First-principles data

- 180° domain wall on the (10-10) plane in wurtzite GaP, IDB* boundary on {10-10}, -3% equibiaxial strain ⊥ c: HSE06 on r²SCAN+rVV10 geometries (remark: not checked against measurements; small changes of the gap are unreliable) theoretical energy band gap (of a single domain, on the supercell's k-mesh) 1.99 eV, theoretical energy band gap (with the walls, on the supercell's k-mesh) 2.06 eV, ΔE_VBM relative to a single domain -0.04 eV, conduction band offset relative to a single domain 0.03 eV
- Dy-substituted m-phase ZrO2 (P21/c) with a Dy cation fraction of 6.25% and a compensating O-vacancy fraction of 1.56%, σ = 0, single SQS configuration, Zr30Dy2O63: r²SCAN+rVV10 (remark: not checked against measurements; 4f levels left out) theoretical energy band gap (counting any defect levels) 4.04 eV
- Sb-doped wurtzite AlN with Sb on 33.3% of cation sites, σ = 0, single SQS configuration, Al32Sb16N48: r²SCAN+rVV10 (remark: the same calculation in HSE06 missed its lab check) theoretical energy band gap (counting any defect levels) 0.56 eV
- Mg and Sn co-doped wurtzite AlN (4.17% and 4.17% of cation sites, respectively), σ = 0, single SQS configuration, Al44Mg2Sn2N48: HSE (remark: this method missed its lab check) theoretical energy band gap (counting any defect levels) 4.73 eV
- a 5-layer stack of MoSe2 in AbA BcB CaC AbA BcB stacking, sites lettered from the bottom, anions in capitals: HSE06 on r²SCAN+rVV10 geometries (remark: not checked against measurements) theoretical energy band gap 1.48 eV
- Li and Si co-doped wurtzite AlN (8.33% and 16.7% of cation sites, respectively), σ = 0, single SQS configuration, Al36Si8Li4N48: GGA-PBEsol (remark: the same calculation in HSE06 missed its lab check) theoretical energy band gap (counting any defect levels) 2.40 eV
- gadolinium-doped ZrO2 in the polar Pca2_1 phase, Gd on 6.25% of cation sites with compensating V_O on 1.56% of O sites, (111) film, 0% biaxial strain, one Zr30Gd2O63 SQS: HSE06 on r²SCAN+rVV10 geometries (remark: not checked against measurements; 4f levels left out) theoretical energy band gap (counting any defect levels) 5.05 eV
- Sc-doped wurtzite AlN with Sc on 8.33% of cation sites, (0001) film, +3% biaxial strain, one Al44Sc4N48 SQS: DFT-LDA (remark: the same calculation in HSE06 missed its lab check) theoretical energy band gap (counting any defect levels) 3.61 eV
- tetragonal (P42/nmc) HfO2 with La on 6.25% of the cation sites and compensating vacancies on 1.56% of the O sites, clamped to the polar phase's (001) plane at -3% biaxial strain, in its own lowest orientation, one quasi-random Hf30La2O63 cell: GGA-PBEsol (remark: not checked against measurements; the tetragonal cell is distorted, and is tetragonal only on average) theoretical energy band gap (counting any defect levels) 4.07 eV
- zinc blende ZnO doped with 25% Be on the cation sites, σ = 0, single SQS configuration, Zn36Be12O48: HSE06 on r²SCAN+rVV10 geometries (remark: this method missed its lab check) theoretical energy band gap (counting any defect levels) 3.26 eV
- rs-AlN with 12.5 cation% B, σ = 0, single SQS configuration, Al42B6N48: r²SCAN+rVV10 (remark: the same calculation in HSE06 missed its lab check) theoretical energy band gap (counting any defect levels) 3.87 eV
- Mg and Hf co-doped wurtzite GaN (16.7% and 16.7% of cation sites, respectively), (0001) film, +2% biaxial strain, one Ga32Mg8Hf8N48 SQS: HSE06 on r²SCAN+rVV10 geometries (remark: this method missed its lab check) theoretical energy band gap (counting any defect levels) 2.78 eV
- a (001) superlattice of rutile TiO2 and GeO2, 1 and 3 cation planes in turn, stress-free, space group Cmmm: r²SCAN+rVV10 (remark: not checked against measurements) theoretical energy band gap 2.11 eV
- 1L-HfS2 on polar 1L-Ga2S3 (α-In2Se3 type), (1×1) on (1×1), polar sheet strained to be commensurate, its out-of-plane polarisation away from the HfS2 stacked on its six-fold coordinated side: HSE06 on r²SCAN+rVV10 geometries (remark: not checked against measurements) theoretical energy band gap 2.05 eV
- charge-compensated Y-doped tetragonal HfO2 (P42/nmc) with Y on 6.25% of cation sites and vacancies on 1.56% of O sites, ε_xx = ε_yy = 0% referred to the polar phase's (111) plane, this phase's own lowest-energy orientation, one SQS realization, Hf30Y2O63: HSE06 on r²SCAN+rVV10 geometries (remark: not checked against measurements; the tetragonal cell is distorted, and is tetragonal only on average) theoretical energy band gap (counting any defect levels) 6.10 eV
- 8-formula-unit CaTiO3 perovskite supercell with 1 Ta substituted for Ti and 1 N for O, most stable of the configurations tested, unstressed, P1 space group: DD-PBE0 on r²SCAN+rVV10 geometries (remark: not checked against measurements) theoretical energy band gap 3.30 eV
- wurtzite Zn0.67Mg0.33O with germanium substituted on 2.08% of cation sites and a compensating cation-vacancy concentration of 2.08% of cation sites, σ = 0, single SQS configuration, Zn30Mg16GeO48: r²SCAN+rVV10 (remark: the same calculation in HSE06 missed its lab check) theoretical energy band gap (counting any defect levels) 1.66 eV
- RP-type layered perovskite Ca2HfO4, (001) thin film, +2% biaxial epitaxial strain, Pbca symmetry: r²SCAN+rVV10 (remark: not checked against measurements) theoretical energy band gap 4.73 eV
- layered hexagonal (held flat) AlN with Lu on 41.7% of the cation sites, stress-free, one quasi-random Al28Lu20N48 cell: HSE06 on r²SCAN+rVV10 geometries (remark: this method missed its lab check) theoretical energy band gap (counting any defect levels) 2.53 eV
- layered hexagonal phase of ZnO with a magnesium cation fraction of 16.7%, constrained to stay flat, ε_xx = ε_yy = +2% referred to the wurtzite phase's (0001) plane, one SQS realization, Zn40Mg8O48: HSE06 on r²SCAN+rVV10 geometries (remark: this method missed its lab check) theoretical energy band gap (counting any defect levels) 3.30 eV
- tetragonal HfO2:Ce (P42/nmc, Ce at 6.25% of cations), ε_xx = ε_yy = +2% referred to the polar phase's (111) plane, this phase's own lowest-energy orientation, one SQS realization, Hf30Ce2O64: HSE06 on r²SCAN+rVV10 geometries (remark: not checked against measurements; the tetragonal cell is distorted, and is tetragonal only on average) theoretical energy band gap (counting any defect levels) 4.02 eV
- Lu-substituted m-phase Hf0.5Zr0.5O2 (P21/c) with a Lu cation fraction of 6.25% and a compensating O-vacancy fraction of 1.56%, ε_xx = ε_yy = 0% referred to the polar phase's (001) plane, this phase's own lowest-energy orientation, one SQS realization, Hf15Zr15Lu2O63: r²SCAN (remark: not checked against measurements) theoretical energy band gap (counting any defect levels) 3.94 eV
- monoclinic (P21/c) HfO2 with Gd on 6.25% of the cation sites and compensating vacancies on 1.56% of the O sites, clamped to the polar phase's (111) plane at -1% biaxial strain, in its own lowest orientation, one quasi-random Hf30Gd2O63 cell: DFT-LDA (remark: not checked against measurements; the monoclinic phase is strongly distorted; 4f levels left out) theoretical energy band gap (counting any defect levels) 3.93 eV
- layered hexagonal (held flat) Al0.67Sc0.33N with La on 12.5% of the cation sites, stress-free, one quasi-random Al26Sc16La6N48 cell: HSE06 on r²SCAN+rVV10 geometries (remark: this method missed its lab check) theoretical energy band gap (counting any defect levels) 2.31 eV